amorphous phase of In-Ga-Zn-O with 1:2:1 cation stoichiometry, Ga atom (bonded to 4 O; to 5 O without the defect; 2.67 Å from the defect) at interstitial H (charge +1; as a hydroxyl; nearest metals Ga at 2.4 Å, Ga at 2.4 Å, Ga at 2.7 Å, Ga at 2.8 Å and Ga at 3.2 Å) by HSE06 on r2SCAN geometries (remark: such values missed their lab check; a learned potential made the glass; includes a lasting rearrangement of the glass; the sign means little, as η is near 1) => ⁷¹Ga quadrupolar coupling constant C_Q -15.0 MHz
thermal AB-cycle ALD of MoSi₂ (A = MoI₄, B = SiH₃N(CH₃)₂) on Si-terminated tetragonal MoSi₂(112), doses: 10 Pa for 2 s then 100 Pa for 10 s, with 5 s purges by a mean-field microkinetic model on optB88-vdW//rev-vdW-DF2 (worse than guessing on published processes) (remark: this model missed its lab check; growth from the precursor alone may be false; some by-products' volatility is assumed; saturation is unsure, as dense layers rebuild the surface; a dose's limit may be the assumed depth at some temperatures) => T_low of the atomic layer deposition window, scanned from 50 to 400 °C 200 °C, upper temperature limit of the ALD window (scanned from 50 to 400 °C) 375 °C
initially bare TiN(100), after adsorbing 1.4 Cl per nm², 0.71 nm² cell by r2SCAN+rVV10 => mean net atomic charge (Bader) of added Cl with 1 Ti neighbours -0.70 e, d_Cl-Ti (avg.), added Cl bound to 1 Ti 2.335 Å
S substituting for one Cu atom at a depth of 3.6 Å in Cu(100) by r2SCAN+rVV10 on rescaled rev-vdW-DF2 geometries (remark: the same calculation in rev-vdW-DF2 missed its lab check on pure metals) => reaction energy for substituting S for Cu, consuming H₂S(g) and releasing H₂(g) and Cu(s) 0.79 eV, energy of segregation from the corresponding site 5.4 Å deep to this site (negative if favorable) 0.13 eV
non-crystalline InGaZnO₄ formed by cooling at 3 kelvin per picosecond, O atom (neighbours Zn at 1.92 Å (which has 4 O), Zn at 1.96 Å (4 O), In at 2.27 Å (5 O), In at 2.27 Å (6 O); 2.49 Å from the defect) at an O vacancy (charge +2; the missing O was bonded to 2 In and 1 Zn; nearest metals In at 2.2 Å, Zn at 2.5 Å, Ga at 2.9 Å, In at 3.4 Å and Zn at 3.5 Å) by r2SCAN ΔSCF (remark: not checked against measurements; a learned potential made the glass; without the cell's charged background, about 0.2 eV higher per unit of positive charge) => O 1s chemical shift in binding energy, referenced to the average of all O sites in the defect-free film 0.37 eV
amorphous In-Zn mixed oxide with a molar In-to-Zn ratio of 1:3, O atom (bonded to 1 In and 3 Zn at 1.96 to 2.34 Å), undefected host, quenched structure no. 4 by LAK on r2SCAN geometries (remark: such values missed their lab check; a learned potential made the glass) => ¹⁷O QCC (C_Q) 2.90 MHz
CH₃/Mo(321), lateral cell area: 1.11 nm² by optB88-vdW//rev-vdW-DF2 => average adsorption energy per adsorbate at a coverage of 10.8 nm⁻² (negative if bound) -2.07 eV
monoclinic HfO₂, nickel interstitial defect (Niᵢ), charge -1, spin 1/2, about C1 symmetry, nucleus: O with 1 Ni at 1.94 Å and 3 Hf at 2.07 to 2.15 Å, 1.94 Å from the atom with the most spin by r2SCAN on HSE06 geometries (remark: this charge is never the stable one; in a test radical the isotropic part was over 25% off the all-electron value) => isotropic part of the ¹⁷O hyperfine tensor -32.6 MHz, axial component of the ¹⁷O hyperfine tensor, (A∥ − A_iso)/2 -12.0 MHz
EtI adsorbed on bare Co(0001), coverage 1.19 per nm², intact by vdW-DF2 (remark: at best metastable, as a reacted form is lower in r2SCAN+rVV10) => shortest I-Co bond length between adsorbate and surface 2.81 Å
single Al adatom on free-standing pristine graphene under 6% biaxial tensile strain by RPBE on r2SCAN+rVV10 geometries (remark: the same calculation in r2SCAN+rVV10 missed its lab check) => binding strength at the deepest site, measured from the isolated atom (positive if bound) 1.13 eV, energy at the top of the pass-through barrier, relative to the atom far from the sheet 5.27 eV
diamond cubic Si, substitutional titanium dopant (Ti(Si)), charge -1, spin 1/2, about D2d symmetry, nucleus: Ti with 4 Si at 2.50 Å, part of the defect and with the most spin by DD-PBE0 on HSE06 geometries (remark: transition-metal guests' couplings missed their lab check; sensitive to the k-mesh; much of the isotropic part may be the PAW potential's error; the orbital term is left out, and may be large) => isotropic HFCC of titanium-47 9.85 MHz
orthorhombic Al₃Ge₄La₂ (space group Cmce, no. 64), relaxed using the r2SCAN functional, a the shortest axis and b the longest by LAK + Boltzmann transport with a constant relaxation time (remark: the same calculation in r2SCAN missed its lab check on Hall coefficients for a constant mean free path; the mean Hall coefficient's sign depends on the scattering that is assumed; so anisotropic that a polycrystal's value can lie far from the mean) => low-field Hall coefficient R0 for H ∥ a at T = 295 K -1.09 ×10⁻¹⁰ m³/C, normal Hall coefficient at 295 K (low field along b, negative for n-type conduction) 6.33 ×10⁻¹⁰ m³/C, low-field ordinary Hall coeff. (295 K, B ∥ c, n-type negative) -2.49 ×10⁻¹⁰ m³/C, direction-averaged ordinary low-field Hall coefficient RH at 295 K (negative for electrons) 0.918 ×10⁻¹⁰ m³/C
the gas-phase dissociative electron attachment e⁻ + BF3(NH3) → BF2(NH3)⁻ (as loosely held pieces) + F by CCSD(T)//ωB97X-D3(BJ) (remark: not checked against measurements) => thermochemical threshold at 0 K 6.70 eV
amorphous In-Ga mixed oxide with a molar In-to-Ga ratio of 1:1, H atom (of a hydroxyl; nearest O at 0.981 and 1.78 Å; its O has In at 2.07 Å (which has 4 O), In at 2.18 Å (5 O)) at interstitial H (charge +1; as a hydroxyl; nearest metals In at 2.6 Å, In at 2.7 Å, Ga at 2.8 Å, In at 2.8 Å and Ga at 2.9 Å) by HSE06 on r2SCAN geometries (remark: such values missed their lab check, which had only other elements; a learned potential made the glass) => quadrupolar coupling C_Q(²H) 0.241 MHz, quadrupolar asymmetry parameter ηQ 0.07
heavily boron-doped GaAs (F-43m, 1.4×10²¹ dopant atoms/cm³ on 6.25% of the gallium sites), neutral dopants on a regular lattice, r2SCAN cell of the dopant-free crystal, SOC off by r²SCAN (remark: the same calculation in HSE06 missed its lab check) => calculated Eg(doped) − Eg(undoped), taken between host-like band edges -0.151 eV
OSG (SiCOH) with one methyl group per Si atom (modeled as Si₂₂C₂₂O₃₃H₆₆), one HCl molecule by transition-state theory on PBE0-D3(BJ) on r2SCAN+rVV10 geometries (remark: not checked against measurements; the glass is a bond-switching model; uncertain by an order of magnitude or more; a real film may be far more permeable; in some cells a lower path may be missing, or the top is approximate, as no saddle converged, or one of the path's saddles is unconfirmed, so the barrier may be too low) => decadic logarithm of the gas permeability coefficient in mol/(m s Pa), low-concentration limit, 200 °C, median of 5 model cells -15.8, decadic logarithm of the gas permeability coefficient in mol/(m s Pa), low-concentration limit, 400 °C, median of 5 model cells -15.6
amorphous phase of In-Ga-Zn-O with 1:4:1 cation stoichiometry, O atom (bonded to 3 Ga at 1.88 to 1.99 Å), undefected host, quenched structure no. 1 by HSE06 on r2SCAN geometries (remark: such values missed their lab check; a learned potential made the glass) => ¹⁷O QCC (C_Q) 4.30 MHz
[TaOF₅]²⁻ anion in water, octahedral, spin multiplicity 1 by ωB97M-V/SMD//B3LYP-D4 with no outer waters => smallest Ta–F Wiberg bond index (WBI) 0.43, maximum Ta–F bond order (Wiberg) 0.60, Wiberg index of the tantalum–oxo bond 1.55
m-O₂Zr, interstitial zirconium (Zrᵢ), charge +1, spin 1/2, about C1 symmetry, nucleus: O with 5 Zr at 2.16 to 2.44 Å and 1 O at 2.45 Å, 2.44 Å from the atom with the most spin by r2SCAN on HSE06 geometries => quadrupolar coupling constant χ of oxygen-17 -2.13 MHz, Voronoi atomic spin population ρ 0.011 electrons
Ni substituting for Al at the metastable form of the coincidence interface of NiAl(110) with N-terminated wurtzite AlN(000-1), substituting on the most compressed Al site, one antisite atom per 0.93 nm², matched at 8:11 surface cells, rotated by 12.4°, AlN strained by 3.7% and -2.7% by r²SCAN (remark: not checked against measurements; an idealized interface, with no sites tried inside the AlN; the clean interface may be only metastable) => segregation energy from substitutional solution in the NiAl bulk (negative when the solute is bound) -0.09 eV
ZrO₂:Al (Pca2₁, 6.25% cation-site substitution, 1.56% of O sites vacant for charge balance), single-domain (001) epitaxial film at -2% in-plane biaxial strain, single Zr₃₀Al₂O₆₃ SQS, 1 ∥ long axis, 3 ∥ polarization defined relative to the fluorite phase by PBEsol (remark: not checked against measurements) => elastic stiffness constant C44 67 GPa, elastic stiffness constant C55 68 GPa, elastic stiffness constant C66 110 GPa
glassy Ga₂O₃, O atom (bonded to 3 Ga; 3.39 Å from the defect) at an O vacancy (charge +2; the missing O was bonded to 3 Ga; nearest metals Ga at 2.1 Å, Ga at 2.4 Å, Ga at 3.0 Å, Ga at 3.2 Å and Ga at 3.5 Å) by LAK on r2SCAN geometries (remark: such values missed their lab check; a learned potential made the glass; the structure isn't a minimum in HSE06; includes a lasting rearrangement of the glass) => ¹⁷O QCC (C_Q) 6.28 MHz
bare W(110) surface, reaction HfI4 → HfI3* + I* at a full inhibitor layer of acetylacetone (enol) (bound by Hacac → C5H7O2* + ½ H2; 2.7 per nm²), less one molecule per cell,, slab cell with a surface area of 1.48 nm² by r2SCAN+rVV10 => transition-state Hf–I distance (reacting atoms) 4.15 Å, transition-state Hf–W distance (reacting atoms) 3.00 Å, transition-state I–W distance (reacting atoms) 3.10 Å
Au (space group Fm-3m), Re on Au's site by PBEsol (remark: this method missed its lab check) => ΔEf at a hydrostatic volume change ΔV/V0 = -1.5% -35 meV, ΔEf at a hydrostatic volume change ΔV/V0 = +1.5% 33 meV, formation energy relative to the unstrained crystal at +2% biaxial strain in the (111) plane 0 meV, ΔEf at -1% strain under uniaxial stress along [100] -4 meV, ΔEf at +1% strain under uniaxial stress along [100] -2 meV